Simulation summary

compound, space group, measured, functional, remark, net magnetic moment μ [μ_B/atom]
PtNi₂Fe₄, P2/m, -, r2SCAN, -, 1.9
Ir₂NiO₅, Pnnm, -, r2SCAN+U, the magnetic order is undecided, 0.0
BeCd₂O₃, Pca2₁, -, r2SCAN, -, 0.0
MnTc₂B, Cmcm, -, r2SCAN, -, 0.0
Cu2CoTiS4, I-42m, -, r2SCAN, -, 0.0
gallium selenide, C2/m, -, vdW-DF-cx, -, 0.0
ReUO₆, P2₁/m, -, r2SCAN+rVV10, -, 0.0
bismuth ferrite, P2₁3, "BiFeO3 (perovskite): saturation moment per atom 0.01 μB (in a saturating field, 5 K, weak ferromagnetism of canted antiferromagnet, epitaxial film, SQUID magnetometry)", r2SCAN+U, -, 0.0
Sn₂LiK₄N₃, P2₁, -, r2SCAN, -, 0.0
Al₂ZnSrS₅, Pna2₁, -, r2SCAN, -, 0.0
RuNbS₄, Pm, -, r2SCAN+rVV10, -, 0.0
NH4CrCl3, Cc, -, HSE06+D3, -, 0.0
AgMo₃O₁₄P₂, P2₁/m, -, r2SCAN+U, the magnetic order is undecided, 0.1
TiNi₂PbO₆, R3, -, r2SCAN+U, -, 0.0
PtScO4, I41md, -, r2SCAN, -, 0.2
Pd₄MnH, Amm2, -, r2SCAN, -, 0.8
BeBa₆Li₆B₄₇, P4mm, -, r2SCAN, -, 0.0
LaSr₂Si, P2₁/c, -, r2SCAN, -, 0.0
Nb₅N₄, I4/mmm, -, r2SCAN, -, 0.0
calcium chromite, Pmma, -, r2SCAN, -, 0.0
Y2FeS5, P1, -, r2SCAN+rVV10, -, 0.0
BiAgLi₂, Pnma, -, r2SCAN+D4, -, 0.0
Sn₃Pd₄Co₂Sc₃, I4/mmm, -, LDA, -, 0.0
YV6W, I4/mmm, -, r2SCAN, -, 0.0
Ti₃NiN₄, P2₁/m, -, r2SCAN, the magnetic order is undecided, 0.0
Be₂Zn₃O₅, P2₁/c, -, r2SCAN, -, 0.0
As2O5, P41212, -, r2SCAN, -, 0.0
TaCO₄, P4₂/mnm, -, r2SCAN+rVV10, -, 0.0
SrGaSn5, P1, -, r2SCAN, -, 0.0
Sn5Te4, Cm, -, r2SCAN+rVV10, -, 0.0
Fe₃BiO₆, P6₃/mcm, -, r2SCAN+U+rVV10, -, 0.0
NiPd2Ag2, R-3m, -, r2SCAN, -, 0.0